Calculated properties

Formula	Space group	Case	Functional	Remark	Result
monoclinic HfO<sub>2</sub>	-	Cu-Si pair (Cu<sub>i</sub>–Si<sub>Hf</sub>), charge -1, C1 symmetry, local vibrational mode: the 2nd highest of 2, mainly a stretch of O-Si	r2SCAN	its lab check passed, but had no case like this; may lie within the host's longitudinal optical band	ω<sub>harm</sub> 838 1/cm; ω<sub>harm</sub> (defect ²⁸Si → ³⁰Si) 833 1/cm
NH<sub>2</sub>/H-terminated Si(100)-(2×1) (one of each per dimer, all NH<sub>2</sub> on the same side of the dimer row)	-	band of the rock of NH2 bonded to Si (4 modes per cell) at the reacting site before the step N-H* + MoO2Cl2 → N-MoO2Cl* + HCl, A<sub>cell</sub> = 1.2 nm²	r2SCAN+rVV10	-	intensity-weighted average harmonic wavenumber 863 1/cm; vibrational wavenumber in the harmonic approximation with hydrogen exchanged for deuterium 654 1/cm
hydroxylated α-cristobalite SiO<sub>2</sub>(101) (single silanols, 4.9 OH/nm²)	-	band of the Si-O stretch of OH bonded to Si (mixed with the bend of OH bonded to Si; motion of the slab's own bonds; 4 modes per cell) at the reacting site before the step O-H* + RuCp2 → O-Ru(C5H5)* + CpH, A<sub>cell</sub> = 1.6 nm²	r2SCAN+rVV10	such values missed their lab check in r2SCAN+rVV10	intensity-weighted average harmonic wavenumber 915 1/cm; vibrational wavenumber in the harmonic approximation with hydrogen exchanged for deuterium 868 1/cm
NH<sub>2</sub>/NH-terminated β-Si<sub>3</sub>N<sub>4</sub>(0001) (6.0 NH<sub>2</sub> nm⁻², 6.0 NH nm⁻²)	-	band of the antisymmetric N-H stretch of NH2 bonded to Hf and Si (mixed with the N-H stretch of weakly hydrogen-bonded NH bonded to two Si; one mode per cell) at the reacting site after the step N-H* + Hf(NEtMe)4 → N-Hf(NEtMe)3* + HNEtMe, A<sub>cell</sub> = 1.5 nm²	PBEsol	such values missed their lab check in r2SCAN+rVV10; the product may have lower forms	harmonic vibrational wavenumber ν̃ 3431 1/cm
OH-terminated α-Al<sub>2</sub>O<sub>3</sub>(0001) with 15.3 bridging OH nm⁻²	-	band of the C-H stretch of CH3 bonded to O (one mode per cell) at the reacting site after the step O-H* + Hf(OMe)4 → O-Hf(OMe)3* + MeOH, A<sub>cell</sub> = 1.4 nm²	PBEsol	such values missed their lab check in r2SCAN+rVV10; the product may have lower forms	harmonic vibrational wavenumber ν̃ 2915 1/cm
otherwise H-covered 4H-SiC(000-1) with bilayer steps	-	band of the bend of CH bonded to three Si (2 modes per cell) at the reacting site after the step SiH4(g) → SiH3* + H* (at an atom of a step's edge and the lower terrace's nearest (bare Si and bare C); with very narrow terraces), A<sub>cell</sub> = 2.6 nm²	r2SCAN+rVV10	the product may have lower forms	intensity-weighted average harmonic wavenumber 958 1/cm; vibrational wavenumber in the harmonic approximation with hydrogen exchanged for deuterium 827 1/cm
hydroxylated m-ZrO<sub>2</sub>(-111) with 4.5 bridging OH/nm²	-	band of the bend of OH bonded to two Zr (the 4th highest in wavenumber of 4 such; one mode per cell) at the reacting site after the step O-H* + MoO2Cl2 → O-MoO2Cl* + HCl, A<sub>cell</sub> = 1.3 nm²	rev-vdW-DF2	such values missed their lab check in r2SCAN+rVV10; the product may have lower forms	harmonic vibrational wavenumber ν̃ 583 1/cm
gaseous As(O)H2	-	name: dihydridooxoarsenic	ωB97X-D3(BJ)	-	harmonic frequency 1 of 6 (lowest to highest) 523 1/cm; harmonic frequency 2 of 6 (lowest to highest) 739 1/cm; harmonic frequency 3 of 6 (lowest to highest) 880 1/cm; harmonic frequency 4 of 6 (lowest to highest) 999 1/cm; harmonic frequency 5 of 6 (lowest to highest) 2208 1/cm; harmonic frequency 6 of 6 (lowest to highest) 2235 1/cm
OH/H-terminated Ge(100)-(2×1) (one of each per dimer, all OH on the same side of the dimer row)	-	band of the symmetric C-H stretch of CH3 bonded to N (mixed with the C-H stretch of CH2 bonded to C and N; 3 modes per cell) at the reacting site after the step O-H* + Hf(NEtMe)4 → O-Hf(NEtMe)3* + HNEtMe, A<sub>cell</sub> = 1.3 nm²	PBEsol	the product may have lower forms	intensity-weighted average harmonic wavenumber 2863 1/cm
wurtzite GaN	P6<sub>3</sub>mc	H-P pair (H<sub>i</sub>–P<sub>N</sub>), charge -1, Cs symmetry, local vibrational mode: the highest of 3, mainly a stretch of Ga-H	r2SCAN	-	ω<sub>harm</sub> 1810 1/cm; harmonic LVM frequency ω after D-for-H substitution at the defect 1293 1/cm